Simulation summary

Compound; Space group; System; Method; Lowest P–Sn antisite pair formation energy [eV]
CsThSnP3; Cmcm; elements: P and Sn; DFT (r2SCAN); 1.87